DFT results

Crystal, Symmetry, System, Theory, Remark, Result
Sb2Se3, No. 62, "2D sheet, 1 layer", PBE+D3(BJ), -, average nearest-neighbor distance 2.714 Å; separation of the outermost nuclei along the surface normal 6.222 Å; unit-cell edge length a 3.993 Å; b-axis lattice constant 9.769 Å
TiN(10-10), No. 194, 7.6 Å film, PBEsol, -, average nearest-neighbor distance 2.049 Å; geometric slab thickness excluding atomic radii 6.208 Å; minimum distance between any two atoms 2.011 Å
CuBiOTe, P4/nmm, "(100) surface, 4.0 Å film", PBEsol, -, average nearest-neighbor distance 2.263 Å; geometric slab thickness excluding atomic radii 2.446 Å; minimum distance between any two atoms 2.107 Å
Cd2Th(11-20), No. 191, 10.0 Å film, r2SCAN, -, average nearest-neighbor distance 3.067 Å; geometric slab thickness excluding atomic radii 7.947 Å; minimum distance between any two atoms 2.855 Å
wurtzite LiCl(10-10), -, 10.2 Å film, PBE, -, average nearest-neighbor distance 2.324 Å; geometric slab thickness excluding atomic radii 8.085 Å; minimum distance between any two atoms 2.259 Å
Pt2GeSi(100), No. 31, 7.3 Å film, r2SCAN, -, average nearest-neighbor distance 2.402 Å; geometric slab thickness excluding atomic radii 5.837 Å; minimum distance between any two atoms 2.339 Å
wilkmanite (Ni3Se4), No. 12, "(001)-oriented surface, 10.5 Å film", PBEsol, -, average nearest-neighbor distance 2.305 Å; geometric slab thickness excluding atomic radii 9.801 Å; minimum distance between any two atoms 2.246 Å
CdCrSe2, R3m, "(11-20) surface, 6.2 Å film", PBEsol, -, average nearest-neighbor distance 2.475 Å; geometric slab thickness excluding atomic radii 4.811 Å; minimum distance between any two atoms 2.420 Å
NbTiSi4(110), No. 22, 6.2 Å film, PBEsol, -, average nearest-neighbor distance 2.445 Å; geometric slab thickness excluding atomic radii 5.561 Å; minimum distance between any two atoms 2.377 Å
TaTiSi4(010), No. 11, 3.6 Å film, PBE, -, average nearest-neighbor distance 2.464 Å; geometric slab thickness excluding atomic radii 2.166 Å; minimum distance between any two atoms 2.369 Å
FeAsS, P21/c, "(001) surface, 5.3 Å film", PBEsol, doubtful, average nearest-neighbor distance 2.174 Å; geometric slab thickness excluding atomic radii 3.350 Å; minimum distance between any two atoms 2.115 Å
CuAuSn, I4/mmm, "(001) surface, 19.4 Å film", PBE, -, average nearest-neighbor distance 2.744 Å; geometric slab thickness excluding atomic radii 17.14 Å; minimum distance between any two atoms 2.685 Å